DFT results

Calculations on SnGe3 (P-4m2) with r²SCAN, with independent particles yield a k (film, λ = 193 nm) of 2.43, a refractive index n of the film at 193 nm of 0.80 and a film thickness required to reach an optical density of 3 at 193 nm of 47 nm.

With r²SCAN with the gap of HSE06, with independent particles, we obtain for chalcopyrite CuAlS2 (I-42d) a k (film, λ = 193 nm) of 1.05 and a refractive index n of the film at 193 nm of 2.32.

Calculations on La2 O4 Sr1 (Pnma) with r²SCAN with the gap of HSE06, with independent particles yield a k (film, λ = 193 nm) of 0.45 and a refractive index n of the film at 193 nm of 2.61.

Calculations on Co2 Fe1 Mn1 (P4/mmm) with r²SCAN, with independent particles yield a k (film, λ = 193 nm) of 1.83 and a refractive index n of the film at 193 nm of 0.95.